{"formula": "exchange reaction WF₆(g) + Ga(CH₃)₃(g) → W(CH₃)F₅(g) + Ga(CH₃)₂F(g)", "xc": "transition-state theory with Eckart tunneling on ωB97M-V//ωB97X-D3(BJ) (ωB97X-V for some structures)", "remark": "not checked against measurements", "log10 rate constant (cm3 molecule-1 s-1, 100 °C, high-P limit)": -22.9, "log10 rate constant (cm3 molecule-1 s-1, 200 °C, high-P limit)": -21.2, "log10 rate constant (cm3 molecule-1 s-1, 300 °C, high-P limit)": -20.1, "log10 rate constant (cm3 molecule-1 s-1, 400 °C, high-P limit)": -19.2}
{"formula": "gas-phase metathesis (C5H5)2WH2 + SiCl₄ → (C5H5)2WHCl + SiHCl₃", "xc": "transition-state theory with Eckart tunneling on PW6B95-D3(BJ)//ωB97X-D3(BJ)", "remark": "not checked against measurements", "log10 rate constant (cm3 molecule-1 s-1, 100 °C, high-P limit)": -33.9, "log10 rate constant (cm3 molecule-1 s-1, 200 °C, high-P limit)": -29.9, "log10 rate constant (cm3 molecule-1 s-1, 300 °C, high-P limit)": -27.3, "log10 rate constant (cm3 molecule-1 s-1, 400 °C, high-P limit)": -25.5}
{"formula": "the gas-phase protolysis InCp + PH3 → In(PH2) + CpH", "xc": "transition-state theory with Eckart tunneling on PBE0-D3(BJ)//ωB97X-D3(BJ)", "remark": "the same calculation in ωB97M-V missed its lab check on rates", "log10 rate constant (cm3 molecule-1 s-1, 100 °C, high-P limit)": -27.6, "log10 rate constant (cm3 molecule-1 s-1, 200 °C, high-P limit)": -24.5, "log10 rate constant (cm3 molecule-1 s-1, 300 °C, high-P limit)": -22.4, "log10 rate constant (cm3 molecule-1 s-1, 400 °C, high-P limit)": -20.9}
{"formula": "the gas-phase oxidative addition Ru(CH2CHCH2)2 + H2O → RuH(CH2CHCH2)2(OH)", "xc": "transition-state theory with Eckart tunneling on ωB97M-V//ωB97X-D3(BJ)", "remark": "this method missed its lab check on rates; may be far slower at low pressure", "log10 rate constant (cm3 molecule-1 s-1, 100 °C, high-P limit)": -19.3, "log10 rate constant (cm3 molecule-1 s-1, 200 °C, high-P limit)": -18.1, "log10 rate constant (cm3 molecule-1 s-1, 300 °C, high-P limit)": -17.3, "log10 rate constant (cm3 molecule-1 s-1, 400 °C, high-P limit)": -16.7}